Simulation summary

| Formula | Symmetry | System | Functional | Remark | Result |
|---|---|---|---|---|---|
| Co$_{2}$Pt$_{3}$ | I4/mmm | (105) surface plane, Co$_{2}$Pt$_{3}$-terminated, with Co$_{2}$Pt$_{3}$ beneath | r2SCAN | - | magnetic moment within the atomic spheres of the uppermost Pt atoms 0.29 μ_B; magnetic moment within the atomic spheres of the uppermost Co atoms 2.25 μ_B |
| KNa2P3O9 | P-1 | (100) surface, ending in O over KO2, from the bulk band edges | r2SCAN | - | valence band maximum below the vacuum level 7.10 eV |
| Co$_{2}$C (dicobalt carbide) | Pnnm | (110) surface plane, Co-terminated, with Co and 2 C beneath | r2SCAN | - | azimuthally averaged tensile surface stress 2.5 N/m |
| C$_{14}$H$_{12}$Ag$_{2}$N$_{8}$S$_{2}$ | Aea2 | C vacancy (V$_\text{C}$), 8b (0.03, 0.22, 0.34) | r2SCAN+rVV10 with HSE06 band edges | - | unpaired-electron count n$_{unp}$ at a net charge of +1 1; unpaired-electron count n$_{unp}$ at a net charge of 0 2 |
| YSc$_{3}$(BO$_{3}$)$_{4}$ | R32 | (11$\bar{2}$3) surface plane, O-terminated, with 3 O beneath, from the bulk band edges | r2SCAN | - | electron affinity (EA) 1.99 eV |
| Bi$_{10}$Te$_{3}$ | R$\bar{3}$m | (10$\bar{1}$1) surface plane, Bi-terminated, with Te, Bi, Bi, Bi, Bi, Te, Bi, Bi and Bi beneath | r2SCAN+rVV10 | - | azimuthally averaged tensile surface stress 0.8 N/m |
| chalcopyrite BeSiN2 | I-42d | C on N's site, in the growth that favours it most | r2SCAN with HSE06 band edges | - | formation energy with the Fermi level at midgap 2.42 eV |
| AlB2-type yttrium disilicide | - | dilute Au impurity | r2SCAN | it replaces Si | solution energy E$_{sol}$ at solute saturation -0.64 eV; volume change ΔV 3.7 Å³ per solute atom; binding energy E$_{b}$ of the most strongly bound adjacent solute–vacancy pair -0.74 eV |